Calculated properties

Task: estimate the r2SCAN+rVV10 result for a surface Zn atom (bonded to 4 O; 1.3 Å below the adsorbate-free surface's top heavy atom) beside the adsorbed product of the step O-H* + Sn(OMe)4 → O-Sn(OMe)3* + MeOH on hydroxylated wurtzite ZnO(0001), with 5.6 bridging OH per nm² (coverage 0.92 per nm²) (remark: the slab has an unscreened polarization field; the product may have lower forms).
Answer: minimum Zn–O bond length 1.95 Å and max. Zn-O bond distance 2.13 Å